First-principles data

Formula  Symmetry  Method  Bulk modulus B_0 [GPa]
intermetallic MgNi3  P-4m2, no. 115  HSE06 hybrid DFT  144
SrAl2S2Se2  Cccm, no. 66  GGA-PBEsol  38
MgHgS2  Pna21  GGA-PBEsol  58
Y3Pd3Si2Ge  P-62m, no. 189  PET-OMat-S (machine-learned potential)  103
intermetallic Ru4NiAl5  P4/mmm, no. 123  GGA-PBEsol  208
Nb4VGe3  I4/mcm  GGA-PBEsol  197
Ta3NbW4  Pmmm  GGA-PBEsol  260
AuCu3Sn2Bi2  P3m1  PET-OMat-S (machine-learned potential)  68
intermetallic CaCuZnAl  R3m, no. 160  GGA-PBEsol  57
yttrium iridium antimonide Y5Ir2Sb  I4/mcm, no. 140  PET-OMat-S (machine-learned potential)  62
MgCdZn2Te4  R3m  PET-OMat-S (machine-learned potential)  37
Mg8Ga2SnPb  I4/mmm  r2SCAN meta-GGA  45
intermetallic CrMoPt6  P-6m2, no. 187  GGA-PBEsol  275
AlO  Immm  MACE-MPA-0 (machine-learned potential)  92
V2OH2F2  C2/c, no. 15  GGA-PBEsol  76
intermetallic Hf2Zr2PtAu3  I4mm, no. 107  PET-OMat-S (machine-learned potential)  133
cubic spinel CdIn2O4  -  GGA-PBEsol  141
manganese cobalt silicide Mn3Co3Si2  R3m, no. 160  PET-OMat-S (machine-learned potential)  207
InGa4AlN3As3  P3  PET-OMAD-S (machine-learned potential)  96
scandium manganese ruthenium silicide ScMnRuSi2  I-4m2, no. 119  PET-OMat-S (machine-learned potential)  146
Ag2Ge4As5P  P1, no. 1  SevenNet-0 (machine-learned potential)  48
intermetallic Ni2Cu3Al5  Cm, no. 8  MACE-MPA-0 (machine-learned potential)  127
Y5GeTe4  I4/m, no. 87  GGA-PBEsol  67
BaIrCu  C2/m  PET-OMat-S (machine-learned potential)  57